tetragonal InPd₂La₅ (I4/mcm, no. 140)
functional: DFT (r2SCAN)
number of electrons in occupied 5d states per La atom: 2.1
centroid of the occupied La 5d PDOS (EF = 0): -1.54 eV
number of electrons in occupied 4f states per La atom: 0.1
centroid of the occupied La 4f PDOS (EF = 0): -1.43 eV
number of electrons in occupied 4d states per Pd atom: 9.2
centroid of the occupied Pd 4d PDOS (EF = 0): -3.45 eV